Simulation summary

formula & symmetry & method & remark & result \\
\hline
Tm2Si9B36C & Cm & r²SCAN & 4f moments left out & magnetic moment 0.00 μB per atom \\
CuNi7S16 & R-3 & r²SCAN & - & bulk modulus B0 92 GPa \\
Mn4FeGa & Cmmm & r²SCAN & - & enthalpy of formation -0.08 eV/atom \\
Ba2CuO2Br & R-3m & r²SCAN & - & shear modulus 15 GPa; E 41 GPa \\
Ti5CN4(10-17) surface & R-3m & r²SCAN & - & surface energy σ 1.94 J/m^2 \\
Sr4UN4 & C2/m & r2SCAN+rVV10 & - & enthalpy of formation -1.17 eV/atom \\
BiMg2O4 & Fd-3m & r²SCAN & - & density ρ 6.19 g/cm3; energy above the lowest-energy combination of other phases 59 meV atom⁻¹; cohesive energy per atom 4.55 eV/atom \\
K3Nb(O2)4(001) surface & I-42m & r²SCAN & - & surface energy σ 0.37 J/m^2 \\
Sm3GaO6 & Cmc21 & HSE & 4f levels left out & calculated direct band gap 5.47 eV \\
Mg9Cu4 & I4/mmm & r²SCAN & - & enthalpy of formation -0.03 eV/atom \\
Ti2Nb2GaC3 & P63/mmc & r²SCAN & - & density ρ 6.46 g/cm3; energy above the lowest-energy combination of other phases 34 meV atom⁻¹; cohesive energy per atom 6.76 eV/atom; electronic DOS g(EF) 0.58 per eV per atom \\
AcPt2In & P63/mmc & r²SCAN & - & bulk modulus B0 95 GPa \\